formula & system & functional & remark & result \\
\hline
bare Mo(110) & surface Mo atom (bonded to 10 Mo, and to Cl of the adsorbate; level with the adsorbate-free surface's top heavy atom; one of 8 alike) beside the adsorbed product of the step WCl4* → WCl3* + Cl* (earlier: WCl5 dissociates at its bond to Cl), coverage 0.89 per nm² & RPBE ΔSCF on r2SCAN+rVV10 geometries & its lab check passed, but had no case like this; the product may have lower forms & Mo 3d5/2 core-level binding energy relative to EF (calibrated against one experimental peak) 227.70 eV; EB(Mo 3d5/2) − EB(substrate Mo 3d5/2) -0.19 eV \\
(101) surface of α-cristobalite SiO2 with a single-silanol density of 4.9 nm⁻² & Mo atom (in Cl4HMoO; bonded to O and 4 Cl, and to O of the surface) of the adsorbed product of the step O-H* + MoOCl4 → O-MoCl4(OH)*, coverage 0.61 × 10¹⁴ cm⁻² & PBEsol ΔSCF on r2SCAN+rVV10 geometries & its lab check passed, but had no case like this; its calibration, in a metal, may not carry over; the product may have lower forms; less sure, as electrons probably drifted into a level that the hole pulls down; functionals disagree widely; less sure for a transition metal in a compound & Mo 3d5/2 XPS peak position on a binding-energy scale zeroed at the adsorbate-free surface's vacuum level and calibrated with one measured line 238.69 eV \\
hydroxylated (-111) surface of monoclinic ZrO2 with 4.5 bridging OH groups per nm² & Mo atom (bonded to 6 C) of intact adsorbed Mo(CO)6, coverage 0.75 × 10¹⁴ cm⁻² & HSE06 ΔSCF on r2SCAN+rVV10 geometries & its lab check passed, but had no case like this; its calibration, in a metal, may not carry over; less sure for a transition metal in a compound & Mo 3d5/2 XPS peak position on a binding-energy scale zeroed at the adsorbate-free surface's vacuum level and calibrated with one measured line 234.28 eV \\
hydroxylated (001) surface of monoclinic HfO2 with 7.6 bridging OH groups per nm² & Mo atom (in ClMoO2; bonded to 2 O and Cl, and to 3 O of the surface) of the adsorbed product of the step O-H* + MoO2Cl2 → O-MoO2Cl* + HCl, coverage 0.95 × 10¹⁴ cm⁻² & r2SCAN ΔSCF on r2SCAN+rVV10 geometries & its lab check passed, but had no case like this; its calibration, in a metal, may not carry over; the product may have lower forms; less sure, as electrons probably drifted into a level that the hole pulls down; functionals disagree widely; less sure for a transition metal in a compound & Mo 3d5/2 XPS peak position on a binding-energy scale zeroed at the adsorbate-free surface's vacuum level and calibrated with one measured line 237.58 eV \\
clean Al(111) surface & Mo atom (in MoO2; bonded to 2 O, and to 9 Al of the surface) of the adsorbed product of the step MoO2Cl* → MoO2* + Cl* (earlier: MoO2Cl2 dissociates at its bond to Cl), coverage 0.91 × 10¹⁴ cm⁻² & RPBE ΔSCF on r2SCAN+rVV10 geometries & its lab check passed, but had no case like this; its calibration, in a metal, may not carry over; the product may have lower forms; less sure for a transition metal in a compound & Mo 3d5/2 core-level binding energy relative to EF (calibrated against one experimental peak) 227.35 eV \\
amorphous Al2O3 between Mo(110) electrodes with 6.2 more O per nm² & Mo atom (bonded to 9 Mo at 2.59 to 3.14 Å; in the electrode's outer plane) in a stack & LAK ΔSCF on r2SCAN geometries & atoms' shifts narrowly missed their lab check; one small model of the interface; the stack has a lower, rebuilt form & Mo 3d5/2 core-level binding energy referenced to EF and calibrated against one experimental peak 227.87 eV; Mo 3d BE shift vs. the electrode-interior average -0.25 eV \\